Calculated properties

## TeO2 (Pmc21, orthorhombic)
MACE-MPA-0+D3(BJ) (machine-learned potential) results
remark: doubtful: it relaxed to a cell whose proportions differ from the given one's by over 8%
formation energy: -1.21 eV/atom
measured: TeO2 (P41212): formation enthalpy -322.6 kJ/mol, or -1.115 eV/atom (298 K)

## Fr6H2Br3F (Cm, monoclinic)
PET-MAD-S 1.6 (machine-learned potential) results
formation energy: -1.44 eV/atom